DFT results

Compound; Symmetry; Method; DOS near EF (about ±0.2 eV) [states/eV per atom]
HfAgGe; I4/mmm; vdW-DF2; 0.248